Q: What does transition-state theory on ωB97M-V//r2SCAN+rVV10 give for the reaction O-H* + Ru(tmm)(CO)3 → O-Ru(CO)3(tmm·H)* (Ru(tmm)(CO)3 = tricarbonyl(trimethylenemethane)ruthenium) at a full inhibitor layer of tris(dimethylamino)(methyl)silane (bound by SiMe(NMe2)3 + H* → SiC5H15N2* + C2H7N; 0.7 per nm²) on SiOCH model surface of methylated a-SiO₂ (2.8 Si-CH₃/nm², 1.4 OH/nm²) (1.45 nm² surface unit cell, gas-phase pressure of 10 Pa) (remark: not checked against measurements; one patch of a glass that a learned potential made; the product can fall back, so it assumes a further step that takes 1 s; the slab may have a lower form; with estimated vibrations)?
A: The log10 of the net rate per site in s⁻¹ at 150 °C, ignoring competing reactions is -17.4, the log10 of the net rate per site in s⁻¹ at 250 °C, ignoring competing reactions is -16.3 and the log10 of the net rate per site in s⁻¹ at 350 °C, ignoring competing reactions is -15.9.